GeSi5C6 in #157 by PBE => electron effective mass 0.37 electron masses
CsTlCl3 (cesium thallium trichloride) in #225, +1% uniaxial strain along [110] by rSCAN (remark: doubtful) => electron effective mass 0.31 electron masses
WMo3S8 in P-6m2 by r2SCAN+rVV10 (remark: doubtful) => electron effective mass 0.65 electron masses
strontium titanium tin oxide Sr2TiSnO6 in #87 by PBE => electron effective mass 0.61 electron masses
scandium indium nitride Sc3InN4 in #221, -0.8% biaxial strain in the (001) plane by WC (remark: doubtful: the result may have an error that comes from the set-up or the analysis) => electron effective mass 0.28 electron masses
Ti3GeO8 in #156, +2% biaxial strain in the (11-20) plane by GFN1-xTB (tight binding) (remark: doubtful) => electron effective mass 2.29 electron masses
GeSiO4 in #82, -3% uniaxial strain along [100] by MS2 => electron effective mass 0.54 electron masses
Pb2CdI6 in P3m1 by GLLB-SC => electron effective mass 0.67 electron masses
indium aluminum oxide InAlO3 in #161 by r2SCAN+rVV10 => electron effective mass 0.31 electron masses
HfGeTi2O8 in #25, +2.25% shear strain between [010] and [001] by GLLB-SC => electron effective mass 0.62 electron masses
potassium lanthanum hafnium oxide KLaHf2O6 in #225 by AM05 => electron effective mass 3.23 electron masses
GaAl4P3As2 in #44, +3% biaxial strain in the (001) plane, other dimensions held by PBE => electron effective mass 0.39 electron masses
lead hafnium zirconium oxide Pb2HfZrO6 in #107, at 5 GPa by optB88-vdW => electron effective mass 0.29 electron masses
CSiO4 in #65 by PBE (remark: doubtful: it relaxed to a cell whose proportions differ from the given one's by over 8%) => electron effective mass 0.49 electron masses
vanadium rhenium selenide VReSe4, ultrathin sheet by PBEsol => electron effective mass 0.58 electron masses
Zn5S4Te in R3m by PBE+D3(BJ) (remark: doubtful: the gap is so narrow that the bands may be inverted) => electron effective mass 0.14 electron masses
Sn3GeSi2N8 in #6, +1.5% biaxial strain in the (100) plane, other dimensions held by PBE => electron effective mass 0.20 electron masses
MgSnGe2N4 in Cm, at 5 GPa by LDA => electron effective mass 0.53 electron masses
GeBi3SbTe7 in #156, -1.2% biaxial strain in the (0001) plane by LDA => electron effective mass 0.12 electron masses
La2LuScO6 in P-6m2 by PBEsol => electron effective mass 1.00 electron masses
LaTaN2O in #69, -2% uniaxial strain along [010] by r²SCAN => electron effective mass 0.38 electron masses
indium gallium aluminum oxide InGaAl2O6 in #146, +0.75% biaxial strain in the (0001) plane by PBEsol => electron effective mass 0.29 electron masses
ZrSi3O8 in #160, on the lattice of GeSi3O8 by vdW-DF-C09 => electron effective mass 0.71 electron masses
NaNbCl6, sheet by PBEsol => electron effective mass 1.82 electron masses
bismoclite (bismuth(III) oxychloride) in #129 by PBE => electron effective mass 0.39 electron masses
GeSi2O6 in #5, +1% biaxial strain in the (100) plane by LDA => electron effective mass 0.56 electron masses
palladium niobium selenide Pd3Nb2Se8 in #55 by PBE => electron effective mass 0.56 electron masses
gallium aluminum arsenide GaAl2As3 in #156, -1.6% uniaxial strain along [1-100] by LDA (remark: doubtful) => electron effective mass 0.08 electron masses
NaBiF6 (sodium hexafluorobismuthate) in #225 by PBEsol => electron effective mass 1.10 electron masses
Y3Sc2InN6 in P3m1, -0.5% biaxial strain in the (0001) plane by PBE => electron effective mass 0.31 electron masses
barium calcium titanium oxide BaCaTi2O6 in #123, -1.6% uniaxial strain along [110] by PBE => electron effective mass 0.60 electron masses
magnesium cadmium zinc oxide Mg2CdZnO4 in #6 by PBE => electron effective mass 0.25 electron masses